Compound; Space group; System; Method; Result; lab value
TaHfAsP; P63mc, #186; -; HSE; DOS near E_F (about ±0.2 eV) 0.329 states/eV per atom; -
InRhIrTi; I-4m2, #119; -1% (001) biaxial strain; HSE; theoretical energy gap 0.00 eV; -
ZrBaAsPO8; Cm, #8; -0.8% (001) biaxial strain; r²SCAN; "distance from zirconium to the furthest atom in its first coordination sphere 2.105 Å; lattice strain Δd/d_0 of the (001) planes 0.544 %"; -
ZnHgCd2Se4; R3m, #160; -; Stillinger-Weber (force field); atomic volume 26.4 Å3/atom; -
NaAsTe2; R-3m, #166; -; r2SCANh; theoretical energy gap 1.39 eV; -
HgTe; F-43m; at 4 GPa; HSE; theoretical minimum direct band gap 0.156 eV; HgTe (zincblende, F-43m) at ambient pressure: band gap 0.0 eV (298 K, zero-gap, direct)
Ta2HfW3; Cmmm; -; HISS+SOC; DOS near E_F (about ±0.2 eV) 0.703 states/eV per atom; -
MgLa2SiO6; I4/m; -; MACE-MPA-0 (machine-learned potential); ΔH_f -3.30 eV/atom; -